First-principles data

step in which adsorbed MoO$_2$Br$_2$ and adsorbed B react to give adsorbed MoO$_2$Br and adsorbed BBr on Mo(321) by RPBE//rev-vdW-DF2 (remark: the saddle has no imaginary mode on a rigid slab; close to its periodic image, so may depend on the cell's size; the barrier may be too low, as DFT didn't follow the whole path) => E$_{act}$ vs. separately adsorbed reactants 1.39 eV
step in which adsorbed CHICO and adsorbed O react to give adsorbed CICO and adsorbed OH on Ru(0001) by optB88-vdW//rev-vdW-DF2 (remark: the same calculation in rev-vdW-DF2 missed its lab check; further bonds break past the saddle; the top lies below the separated reactants or products) => E$_{act}$ vs. separately adsorbed reactants 1.87 eV